cobalt disilicide (#225), random distribution of Pd on the Co sublattice, 2.9 per 100 lattice sites, or 9% of the Co sites
functional: DFT (PBEsol)
shortest Pd–Pd distance: 3.77 Å
d_min(Pd–Co): 3.74 Å
d_min(Pd–Si): 2.42 Å
shortest Co–Co distance: 3.72 Å
d_min(Co–Si): 2.25 Å
shortest Si–Si distance: 2.50 Å